gas-phase reaction Bi(NEtMe)3 → Bi(NEtMe)2 + NEtMe by a collision-limit estimate on PBE0-D3(BJ) (remark: not checked against measurements) → upper limit of log10 k∞ (k∞ in s⁻¹) at 200 °C 0.9, upper limit of log10 k∞ (k∞ in s⁻¹) at 300 °C 4.3, upper limit of log10 k∞ (k∞ in s⁻¹) at 400 °C 6.7
gas-phase reaction Sr(dmap)2 → Sr(dmap) + dmap, dmap: 1-dimethylamino-2-propoxo by a collision-limit estimate on r2SCAN-D4//PBE0-D3(BJ) (remark: not checked against measurements) → upper limit of log10 k∞ (k∞ in s⁻¹) at 200 °C -22.1, upper limit of log10 k∞ (k∞ in s⁻¹) at 300 °C -14.5, upper limit of log10 k∞ (k∞ in s⁻¹) at 400 °C -9.1
the gas-phase reaction Mo(NtBu)2(OEt)2 → Mo(NtBu)2(OEt) + OEt by a collision-limit estimate on PBE0-D3(BJ) (remark: not checked against measurements) → upper limit of log10 k∞ (k∞ in s⁻¹) at 200 °C -19.3, upper limit of log10 k∞ (k∞ in s⁻¹) at 300 °C -12.2, upper limit of log10 k∞ (k∞ in s⁻¹) at 400 °C -7.2
the gas-phase reaction Nb(NtBu)H3 → Nb(NtBu)H2 + H by a collision-limit estimate on CCSD(T)//PBE0-D3(BJ) (remark: not checked against measurements) → upper limit of log10 k∞ (k∞ in s⁻¹) at 200 °C -16.2, upper limit of log10 k∞ (k∞ in s⁻¹) at 300 °C -10.4, upper limit of log10 k∞ (k∞ in s⁻¹) at 400 °C -6.3
gas-phase reaction PH2Ph → PH2 + Ph by a collision-limit estimate on ωB97M-V//PBE0-D3(BJ) (remark: not checked against measurements; a structure keeps a stray imaginary mode) → upper limit of log10 k∞ (k∞ in s⁻¹) at 200 °C -20.5, upper limit of log10 k∞ (k∞ in s⁻¹) at 300 °C -13.8, upper limit of log10 k∞ (k∞ in s⁻¹) at 400 °C -9.0
gas-phase reaction Sr(OMe)2 → Sr(OMe) + OMe by a collision-limit estimate on CCSD(T)//PBE0-D3(BJ) (remark: not checked against measurements) → upper limit of log10 k∞ (k∞ in s⁻¹) at 200 °C -25.5, upper limit of log10 k∞ (k∞ in s⁻¹) at 300 °C -18.1, upper limit of log10 k∞ (k∞ in s⁻¹) at 400 °C -12.9
gas-phase reaction RhCp(C2H4)2 → RhCp(C2H4) + C2H4 by a collision-limit estimate on ωB97M(2)//PBE0-D3(BJ) (remark: not checked against measurements) → upper limit of log10 k∞ (k∞ in s⁻¹) at 200 °C -1.8, upper limit of log10 k∞ (k∞ in s⁻¹) at 300 °C 1.7, upper limit of log10 k∞ (k∞ in s⁻¹) at 400 °C 4.1
the gas-phase reaction Co(dmp)3 → Co(dmp)2 + dmp, dmp: 3-dimethylaminopropyl by a collision-limit estimate on ωB97M-V//PBE0-D3(BJ) (remark: not checked against measurements; a ground state's spin is unsure; at the collision or kT/h limit) → upper limit of log10 k∞ (k∞ in s⁻¹) at 400 °C 13.1
gas-phase reaction AuMe3(NCMe) → AuMe3 + MeCN, NCMe: acetonitrile by a collision-limit estimate on r2SCAN-D4//PBE0-D3(BJ) (remark: not checked against measurements) → upper limit of log10 k∞ (k∞ in s⁻¹) at 200 °C 7.5, upper limit of log10 k∞ (k∞ in s⁻¹) at 300 °C 9.2, upper limit of log10 k∞ (k∞ in s⁻¹) at 400 °C 10.3
gas-phase reaction V(NtBu)(OtBu)3 → V(NtBu)(OtBu)2 + OtBu by a collision-limit estimate on PBE0-D3(BJ) (remark: not checked against measurements) → upper limit of log10 k∞ (k∞ in s⁻¹) at 200 °C -15.8, upper limit of log10 k∞ (k∞ in s⁻¹) at 300 °C -9.3, upper limit of log10 k∞ (k∞ in s⁻¹) at 400 °C -4.7
gas-phase reaction SiMe4 → SiMe3 + Me by a collision-limit estimate on PBE0-D3(BJ) (remark: not checked against measurements) → upper limit of log10 k∞ (k∞ in s⁻¹) at 200 °C -21.9, upper limit of log10 k∞ (k∞ in s⁻¹) at 300 °C -14.8, upper limit of log10 k∞ (k∞ in s⁻¹) at 400 °C -9.8
gas-phase reaction Ni(CO)3(NCMe) → Ni(CO)2(NCMe) + CO, NCMe: acetonitrile by a collision-limit estimate on ωB97M(2)//PBE0-D3(BJ) (remark: not checked against measurements) → upper limit of log10 k∞ (k∞ in s⁻¹) at 200 °C 3.2, upper limit of log10 k∞ (k∞ in s⁻¹) at 300 °C 5.8, upper limit of log10 k∞ (k∞ in s⁻¹) at 400 °C 7.7